DFT results

r²SCAN run on NbV2 (Fd-3m) finished: V/N = 15 Å³ per atom
r²SCAN run on Al2HfO5 (Cmcm) finished: volumetric mass density = 5.89 g/cc, energy relative to the most stable decomposition products = 99 meV atom⁻¹, E_coh per atom = 6.88 eV atom⁻¹
HSE run on Pb3MoO6 (C2/c) finished: V/N = 18 Å³ per atom
GGA-PBEsol run on Sc3Zn2Al6Ge (Pmmm) finished: B0 = 91 GPa
r2SCAN+rVV10 run on (103) RbGaSb4 surface (Pnma) finished: surface energy per unit area = 0.6 J m-2
r²SCAN run on Sc8CO7 (Fm-3m) finished: formation enthalpy = -2.9 eV atom⁻¹
HSE run on CsAgSe (P4/nmm) finished: computed lowest direct bandgap = 1.75 eV
HSE run on zero-dimensional perovskite Cs4SnBr6 finished: computed lowest direct bandgap = 4.15 eV, computed E_gap with SO coupling = 4.01 eV
r2SCAN+rVV10 run on KTa3Te3 (P63/m) finished: V/N = 28 Å³ per atom
r²SCAN run on BaSrCeO4 (Pmc2_1) finished: volumetric mass density = 5.82 g/cc, energy relative to the most stable decomposition products = 17 meV atom⁻¹, E_coh per atom = 6.02 eV atom⁻¹
r²SCAN run on In2AlS4 (Fd-3m) finished: magnetic moment per atom = 0.0 Bohr magnetons per atom
r2SCAN+U run on NiGa2O4 (Imma), (001) surface (remark: may be polar) finished: surface energy per unit area = 1.9 J m-2